DFT results

At the r2SCAN level, Ag3 Cu1 In4 Te8 in P-4, no. 81 shows an electron band mass of 0.05 mₑ.
According to HSE06, Ba1 Ca1 Pb1 in P4/nmm, no. 129 has an electron band mass of 0.18 mₑ.